r2SCAN on HSE06 geometries gives the (Zn_In–Zr_In) defect complex in cubic indium oxide (charge +1, spin 1/2, on the In site with 6 O at a mean 2.19 Å and the In site with 6 O at a mean 2.19 Å, about C1 symmetry, nucleus: O with 1 Zn at 2.05 Å and 3 In at 2.19 to 2.24 Å, 2.86 Å from the atom with the most spin) a quadrupole coupling eQVzz/h of ¹⁷O of -1.52 MHz and a net spin on the atom (in its Voronoi cell) of 0.055 electrons.
r2SCAN predicts that a free-standing 2.99 nm thick (0001) film of Ru in P63/mmc (14 atomic layers, with 7.9 H atoms/nm² adsorbed in an ordered layer on the top face, 300 K, current along [11-20], by projection on atomic spheres) has a share of the ballistic conductance (layer 6 from the top) of 6.8 %, a share of the ballistic conductance (layer 7 from the top) of 7.2 %, a share of the ballistic conductance (layer 8 from the top) of 7.1 %, a share of the ballistic conductance (layer 9 from the top) of 6.8 %, a share of the ballistic conductance (layer 10 from the top) of 7.0 % and a share of the ballistic conductance (layer 11 from the top) of 7.0 %.
HSE06 predicts that the (Cl_O–Li_Ga) defect complex in β-gallium oxide (charge +1, spin 1, on the Ga site with 4 O at a mean 1.84 Å and the O site with 3 Ga at a mean 1.91 Å, about Cs symmetry, nucleus: Ga with 4 O at 1.83 to 1.86 Å, 3.19 Å from the atom with the most spin, mean of 2 alike) has a quadrupole coupling eQVzz/h of ⁶⁹Ga of 18.0 MHz, a field-gradient asymmetry η of 0.77, a net spin on the atom (in its Voronoi cell) of -0.003 electrons, a net s spin on the atom (in its PAW sphere) of -0.001 electrons, a net p spin on the atom (in its PAW sphere) of -0.002 electrons and a net d spin on the atom (in its PAW sphere) of 0.001 electrons.
ωB97X-D3(BJ) predicts that the gas-phase reaction ScCl3 + CH3SH → Sc(CH3S)Cl2 + HCl has a Sc-Cl distance (reacting bond in the first reactant) of 2.27 Å, a Sc-Cl Mayer bond order (reacting bond in the first reactant) of 1.09, a Hirshfeld charge on the Sc in the first reactant of 0.70 e, a H-S distance (reacting bond in the second reactant) of 1.34 Å and a H-S Mayer bond order (reacting bond in the second reactant) of 0.98.
PW6B95-D3(BJ)//ωB97X-D3(BJ) gives the ligand-exchange reaction TaBr5 + Al(N(CH3)2)3 → Ta(N(CH3)2)Br4 + Al(N(CH3)2)2Br in the gas phase (remark: not checked against measurements) a transition-state enthalpy at 298 K (relative to the separated reactants, singlet path, step 2 of 2) of -113.1 kJ/mol.
r2SCAN gives N on P's site next to Si on In's site in zinc-blende InP in F-43m (charge +1, C3v symmetry, atom: the defect's N, with 1 Si and 3 In as neighbours) a single-atom (Einstein) wavenumber (stiffest axis, with all other atoms held) of 550 cm-1, a single-atom (Einstein) wavenumber (middle axis, with all other atoms held) of 347 cm-1 and a single-atom (Einstein) wavenumber (softest axis, with all other atoms held) of 347 cm-1.
PBEsol predicts that the band of the scissor of NH2 bonded to Si (the higher in wavenumber of 2 such; one mode per cell) at the reacting site before the step N-HfCl(NH2)2* + NH3 → N-Hf(NH2)3* + HCl (earlier: HfCl4 binds at N-H and loses Cl as HCl, then NH3 replaces the grafted group's Cl with NH2, releasing HCl (twice)) on β-Si3N4(0001) with 6.0 NH2 and 6.0 NH per nm² (1.5 nm² cell) (remark: such values missed their lab check in r2SCAN+rVV10) has a harmonic wavenumber of 1542 cm-1.
PBE0-D3(BJ) on r2SCAN+rVV10 geometries gives the reaction Ta-O + HCl → Ta-Cl + H-O of one molecule with one Ta-O bond in a-Ta2O5 (for one 1.92 Å Ta–O bond selected for low product energy, attacked Ta coordinated by 5 O, leaving O by 2 Ta, Ta–O–Ta angle 132°) (remark: the same calculation in r2SCAN+rVV10 missed its lab check on reaction energies; a learned potential made the glass; other bonds change too; the search is unsure in glasses with a metal; the molecule splits at another bond first; the attacked bond doesn't fully break) a reaction energy (from the free gas and the empty glass, negative if favourable) of -1.07 eV.
r2SCAN gives InGaZnO4 (R3m) doped with tungsten to 4.9×10²⁰ atoms/cm³ (4% of the zinc sites) (Ga, Zn in separate layers, ordered array of neutral dopants, undoped-host r2SCAN cell, site point group 3m, SOC off) (remark: the same calculation in HSE06 missed its lab check) a Fermi level above the valence band edge of 2.859 eV, a rise of the absorption edge of 1.116 eV, an optical effective mass of the electrons of 0.412 m_e and a unscreened plasma energy of 1.81 eV.
B3LYP-D4/C-PCM predicts that the breaking of the silicon-silicon bond in SiH2(SiH3)-SiH3 (a molecular model of silicon) by the HF2⁻ ion in water (6 additional explicit water molecules, 1 M etchant, associative mechanism) (remark: this method missed its lab check; rough, as its top isn't a saddle) has a Gibbs energy rise at 25 °C (between the two points that set ωB97M-V's barrier) of 128.7 kJ/mol.
DD-PBE0 on HSE06 geometries predicts that As on Si's site next to Ga on Si's site in α-quartz SiO2 in P3221 (charge -1, spin 1/2, about C1 symmetry, nucleus: O with 1 As at 1.69 Å and 1 Ga at 1.82 Å, 1.69 Å from the atom with the most spin) (remark: this charge is never the stable one) has an isotropic ¹⁷O hyperfine coupling a of -34.6 MHz, an axial ¹⁷O hyperfine coupling b (A∥ = a + 2b) of -6.39 MHz, a quadrupole coupling eQVzz/h of ¹⁷O of -8.61 MHz and a net spin on the atom (in its Voronoi cell) of 0.030 electrons.
r2SCAN gives Zn on Cu's site in amorphous Cu50Ta50 (mean over sites) (remark: this method missed its lab check; a learned potential made the glass; only 2 sites gave a value; sites were chosen for an easy hop of the host's atom) an activation energy of the vacancy hop relative to Cu's own (barrier difference less binding) of -0.20 eV.
RPBE//r2SCAN+rVV10 predicts that a neutral Zn atom on In's site in InAs(110) surface without adsorbates (periodic surface cell, 1.57 nm²) (remark: r2SCAN+rVV10 missed its lab check) has a segregation energy from the sixth atomic layer to the top atomic layer (negative if favourable) of 0.11 eV, a segregation energy from the sixth atomic layer to the second atomic layer (negative if favourable) of 0.12 eV, a segregation energy from the sixth atomic layer to the third atomic layer (negative if favourable) of 0.03 eV and a segregation energy from the sixth atomic layer to the fourth atomic layer (negative if favourable) of 0.01 eV.
PBEsol on rescaled r2SCAN geometries predicts that a free-standing 0.97 nm diameter [110] nanowire of OsSi in Pm-3m (24 atoms per repeat, as Os12Si12) has a density of states at the Fermi level of 0.376 states/(eV atom).
HSE06 on r2SCAN geometries predicts that a Zn atom (bonded to 3 O; to 4 O without the defect; 1.61 Å from the defect) at an O vacancy (charge 0; the missing O was bonded to 1 Ga and 3 Zn; nearest metals Zn at 1.6 Å, Zn at 1.7 Å, Ga at 1.8 Å, Zn at 2.3 Å and Zn at 3.5 Å) in amorphous gallium zinc oxide with an atomic Ga:Zn ratio of 1:2 (remark: such values missed their lab check; a learned potential made the glass; the sign means little, as η is near 1) has a quadrupole coupling C_Q of ⁶⁷Zn of 16.9 MHz.
r2SCAN+rVV10 predicts that rutile TiO2 with 1 Er for Ti and 1 interstitial H in 16 formula units (lowest arrangement found, stress-free, space group P1, the ideal rutile cell's axes a ≤ b) (remark: this method missed its lab check; the rutile cell can't hold a distortion that may lower it; the cell is polar, so this may be a frozen ferroelectric's response; undoped rutile TiO2 comes out much too soft) has a soft-mode frequency along a of 40 cm-1, a soft-mode frequency along b of 51 cm-1, a soft-mode frequency along c of 52 cm-1, a soft-mode share of the ionic permittivity along a of 0.17, a soft-mode share of the ionic permittivity along b of 0.37 and a soft-mode share of the ionic permittivity along c of 0.18.
r2SCAN predicts that a Zn atom (bonded to 5 O at 2.00 to 2.24 Å) in amorphous indium zinc oxide with an atomic In:Zn ratio of 1:5 (defect-free, melt-quenched sample 4) (remark: such values missed their lab check; a learned potential made the glass) has a quadrupole coupling C_Q of ⁶⁷Zn of 9.9 MHz and a field-gradient asymmetry η of 0.58.
DD-RSH-CAM gives Li_Zr in zircon-type ZrSiO4 a distance from the Li atom to its nearest neighbour, O (charge +3) of 1.75 Å, a displacement of the Li atom from the lattice site (charge +3) of 0.75 Å, a distance from the Li atom to its nearest neighbour, O (charge +2) of 1.79 Å, a displacement of the Li atom from the lattice site (charge +2) of 0.71 Å, a distance from the Li atom to its nearest neighbour, O (charge +1) of 1.81 Å and a displacement of the Li atom from the lattice site (charge +1) of 0.79 Å.
PBEsol gives transgranular (lattice) diffusion of Te in fcc Rh (remark: the same calculation in r2SCAN missed its lab check) an activation energy including any defect formation of 3.51 eV.
ωB97M-V//r2SCAN+rVV10 predicts that the reaction Zr(THF)* + 4 F* → Zr vacancy + ZrF4(THF)(g) at a top Zr atom (originally bonded to 6 F; already out on the surface, 6.4 Å from its lattice site) on surface-fluorinated monoclinic ZrO2(-111) (F coverage: 18.0 atoms/nm²) (on a reconstructed surface, cell area 1.33 nm²) (remark: not checked against measurements; includes a rearrangement of the surface; the surface has many rebuilt forms, and lower ones may exist; the surface is metastable, as it has a lower form) has a desorption energy of the etch product of 3.18 eV.
HSE06 on r2SCAN+rVV10 geometries gives 2H-MoSe2:Sb (P63/mmc, [Sb] = 6.7×10²⁰ cm⁻³, 2.08% of Se sites) (layered bulk crystal, periodic neutral dopants, pristine r2SCAN+rVV10 cell, no SOC) (remark: not checked against measurements; the sampled k-points may miss some valleys) a Fermi level below the valence band edge of 0.267 eV and a Fermi level below the conduction band edge of 1.566 eV.
LAK with a full core hole on r2SCAN geometries predicts that an O atom (neighbours Ga at 1.82 Å (which has 3 O), Ga at 1.84 Å (4 O); 2.78 Å from the defect) at an O vacancy (charge 0; the missing O was bonded to 1 In and 2 Ga; nearest metals Ga at 1.6 Å, Ga at 1.7 Å, In at 2.0 Å, Ga at 3.0 Å and Ga at 3.3 Å) in amorphous multicomponent oxide with In, Ga and Zn cations in a mole ratio of 1:4:1 (convolved with a 1 eV broadening function, energies calibrated on the observed peak of ZnO) (remark: not checked against measurements; a learned potential made the glass) has a peak cross-section of the O K-edge absorption (1st of 5 peaks) of 0.62 Mb, a peak cross-section of the O K-edge absorption (2nd of 5 peaks) of 0.87 Mb, a peak cross-section of the O K-edge absorption (3rd of 5 peaks) of 1.00 Mb, a peak cross-section of the O K-edge absorption (4th of 5 peaks) of 0.48 Mb and a peak cross-section of the O K-edge absorption (5th of 5 peaks) of 0.38 Mb.
HSE06 predicts that Si_Zn in zinc blende ZnS (remark: the host's gap may be too narrow) has a transition level above valence band (+2/0) of 2.39 eV and a transition level below conduction band (+2/0) of 0.98 eV.
HSE06 gives P42/nmc tetragonal HfO2 containing 12.5% yttrium and 6.25% molybdenum on the metal sites (relaxed lattice parameters and positions (zero stress), one Hf26Y4Mo2O64 SQS, no configurational averaging) (remark: not checked against measurements; the tetragonal cell is distorted, and is tetragonal only on average) a theoretical band gap (counting any defect levels) of 3.80 eV.